DFT results

We ran DFT-r2SCAN on a germanium-vacancy complex (Ge_Si–V_Si) in silicon (remark: the host may rearrange around Ge_Si–v_Si(-2); the host may rearrange around v_Si(-2)) and found that its complex binding energy for (Ge_Si–V_Si)^-2 formed from Ge_Si^0 + V_Si^-2 (positive = bound) is 0.18 eV.